Simulation summary

Experiment gives MoC (P-6m2) a formation enthalpy of -8.4 kJ/mol, or -0.0435 eV/atom (simple hexagonal, 298 K). We ran optB88-vdW//rev-vdW-DF2 on gamma-MoC (space group No. 187) (remark: not checked against measurements) and found that its E_form is -0.2 eV/atom.